Computed values

## rock-salt NaCl in Fm-3m, on the r2SCAN structure
HSE06 results
remark: on the structure from r²SCAN
electronic permittivity: 2.40
experiment: electronic permittivity 2.25 (table mostly at 300 K)

## gamma-copper monochloride
r2SCAN0 results
electronic permittivity: 3.55
experiment: electronic permittivity 3.57 (square of refractive index)

## cubic strontium dinitrate in Pa-3
GGA-PBE results
electronic permittivity: 2.49
experiment: electronic permittivity 2.46

## MgTe2O5 in Pbcn
RPBE results
electronic permittivity: 4.20

## orthorhombic lithium metagermanate in Cmc2<sub>1</sub>
PBE+D3 results
electronic permittivity: 3.06

## wurtzite ZnS in P63mc, on the r2SCAN+rVV10 structure
r²SCAN results
electronic permittivity: 5.38
experiment: ZnS (phase not stated): electronic permittivity 5.1 (from n squared)

## livingstonite (HgSb<sub>4</sub>S<sub>8</sub>)
LDA results
electronic permittivity: 14.3
experiment: electronic permittivity 7 (livingstonite, 295 K)

## rocksalt ytterbium(II) sulfide
HSEsol results
electronic permittivity: 7.09